## HfSe [I41md]
hybrid DFT (HSE06) results
calculated band gap: 0.16 eV

## SrBaCsFrF6 [F-43m]
DD-RSH-CAM results
calculated band gap: 11.40 eV

## Ag3Zn3Au2La4 [Fmm2]
HSE03 results
calculated band gap: 0.00 eV

## VSi2 [Fddd]
hybrid DFT (HSE06) results
calculated band gap: 0.00 eV
experimental value: VSi2 (P6222): band gap = 0 eV (a metal, no gap)